{"compound": "CaIn2O4", "space_group": "Cmcm, No. 63", "system": "+0.5% biaxial strain in the (100) plane", "method": "HSE06", "minimum optical phonon frequency ω_min at the Γ point (imaginary modes negative) [1/cm]": 52.55}
{"compound": "In4Al2PSb5", "space_group": "P3m1, No. 156", "system": "+1.5% biaxial strain in the (0001) plane", "method": "r²SCAN", "minimum optical phonon frequency ω_min at the Γ point (imaginary modes negative) [1/cm]": 25.69}